Q: What does r²SCAN give for tetragonal BaSmNi2O6 (P4/mmm, tetragonal)?
A: The volume is 11.2 Å³ per atom.

Task: estimate the r2SCAN+rVV10 result for KAgSe (P4/nmm).
Answer: holes' distance to the next band at their edge 0.00 eV, electrons' least distance to the next band, among the states near their edge 2.06 eV, holes' least distance to the next band, among the states near their edge 0.00 eV, mean mass of the heavier carrier 0.89 mₑ and contrast between the electrons' and the holes' directions 8.3

Task: estimate the r2SCAN+rVV10 result for Hg2Sb3I (C2/c).
Answer: static permittivity 22.8

Q: What does r2SCAN, of the electrons alone, at long wavelengths give for GaAlCl4 (P4/n)?
A: The birefringence is 0.145 and the refractive index is 1.742.

Q: What does r²SCAN give for tetragonal Th2GeO2 (I4/mmm, tetragonal)?
A: The density is 9.80 g/cm³, the cohesive energy is 7.07 eV/atom and the states at Fermi level is 0.091 per eV per atom.

Q: What does phonons alone in PBEsol, at 300 K give for Th3TlN (Pm-3m)?
A: The mean free path of electrons at 300 K is 4.8 nm.

Task: estimate the linear response in PBEsol result for cubic CaPdBi (F-43m, cubic).
Answer: electron-phonon coupling λ 0.45

Q: What does r2SCAN+D4 give for monoclinic Hg(IO3)2 (P2_1/c, monoclinic) (remark: without LO-TO splitting)?
A: The top optical phonon is 781 cm⁻¹.